1. Ag2ClBr (space group #122), substitutional iodine impurity at the chlorine site, sublattice concentration 1/8: hybrid DFT (HSE06) (remark: doubtful: it includes the strain energy of another functional's geometry) substitution energy 0.32 eV
2. β-Y2Si2O7 (space group C2/m), Sc substituting for Y, 1 in 6: DFT (LDA) (remark: doubtful: it includes the strain energy of another functional's geometry) substitution energy 0.31 eV
3. triclinic CaGe2O5, substitutional silver impurity at the germanium site (site 3 of 3), sublattice concentration 1/8: TASK (remark: doubtful) computed widest gap near the Fermi level 2.233 eV
4. (11-20) GaAl3AsSb3 surface (space group #156), 10.7 Å thick layer: DFT-PBEsol electron affinity 4.01 eV
5. FeNi2 (space group P-62m), (10-10) surface, 17.6 Å film: PET-OMat-S (machine-learned potential) surface energy 2.17 J/m²
6. Hf2ZrTiSe8 (hafnium zirconium titanium selenide) (space group #12): HLE17 computed band gap 0.40 eV
7. Y6AlSb2 (space group P-62m): hybrid DFT (HSE06) density of states within about 0.4 eV of the Fermi level 0.917 states/eV per atom
8. intermetallic TaNb2MoCo8 (space group #156), substitutional iridium impurity at the cobalt site (site 2 of 4), sublattice concentration 1/24: DFT-PBEsol substitution energy -0.36 eV
9. intermetallic CoPd5 (space group #155), substitutional ruthenium impurity at the cobalt site, sublattice concentration 1/4: DFT (r2SCAN) density of states within about 0.4 eV of the Fermi level 1.082 states/eV per atom, spin polarisation near the Fermi level -31.69 %, net spin moment of the cell 15.7 μB, largest spin moment on one atom 2.425 μB
10. (101) intermetallic Pd3Cu2 surface (space group #123), 10.8 Å thick layer: HSEsol computed band gap 0.00 eV
11. Ga2Al5P4As3 (space group P1), neutral H interstitial, 28-atom cell, from the pure elements: PBEsol+D3(BJ) (remark: doubtful: it includes the strain energy of another functional's geometry) formation energy 1.64 eV
12. VMo4GeSi2 (space group I4/mcm), (101) surface, 4.3 Å film: hybrid DFT (HSE06) computed band gap 0.00 eV